DFT results

Task: estimate the SevenNet-0 (machine-learned potential) result for Sr2CaO3 (P-3m1) (+2.4% biaxial strain in the (0001) plane, other dimensions held).
Answer: wavenumber of the lowest-lying optical phonon at the Brillouin zone centre (negative if imaginary) 84.28 cm-1

Q: What does rVV10 give for AlB2N2P (Cm)?
A: The average volume per atom is 13.7 A^3/atom.

Q: What does rSCAN give for Zr$_3$Ta$_3$Mo$_2$Si$_4$ (Amm2)?
A: The density of states N(E) averaged over approximately E$_F$ ± 0.4 eV is 0.611 states/eV per atom.

Q: What does WC give for HfTa$_2$MoC$_4$ (R3m)?
A: The density of states N(E) averaged over approximately E$_F$ ± 0.2 eV is 0.322 states/eV per atom.